Calculated properties

Q: What does PBEsol + Landauer transport give for the (50-53) boundary between twin-related grains of WC-type TaN (remark: the same calculation in r2SCAN missed its lab check on pure metals' clean boundaries; a lower structure may exist; sensitive to the cell, as the crystal has few channels)?
A: The area-normalized resistance is 78.1 fΩ m², the R̄ is 77.1 % and the G/A (Landauer) is 0.009876 ×10¹⁵ S/m².